First-principles data

AlScTe$_{3}$ (space group Imm2), superlattice period 1 + 1
functional: HSE06
mean Sc–neighbor distance (4 nearest neighbors): 2.802 angstrom

InScN$_{2}$ (space group Pmn2$_{1}$), superlattice period 2 + 2
functional: r2SCAN
mean Sc–neighbor distance (4 nearest neighbors): 2.108 angstrom